Computed values

compound	symmetry	functional	maximum phonon frequency [cm-1]	maximum ω$_{LO}$(Γ) [cm-1]	mean vibrational frequency [cm-1]	Debye temperature from the mean phonon frequency [K]	largest phonon band gap [cm-1]	zero-point vibrational energy (ZPVE) [meV atom⁻¹]
monoclinic CsSb$_{2}$F$_{7}$	C2/c, no. 15	r²SCAN	572	569	221	423	85	41.0
A-site-ordered perovskite YCu$_{3}$Fe$_{4}$O$_{12}$	-	r2SCAN+U	642	610	363	696	16	67.5
tetragonal KNaNdTaO$_{5}$	P4/nmm, no. 129	r²SCAN	851	851	307	588	55	57.0
alpha-Na2PtO3	C2/c	r²SCAN	606	606	340	652	61	63.2
rhombohedral TiVF$_{6}$	R-3, no. 148	r2SCAN+U	632	632	299	574	80	55.6
CaSc2O4	Cmcm	r²SCAN	714	714	350	672	0	65.1
WOCl4	I4	r2SCAN+rVV10	1006	919	241	463	420	44.9
orthorhombic GdScS$_{3}$	Pnma, no. 62	r²SCAN	381	380	201	387	0	37.5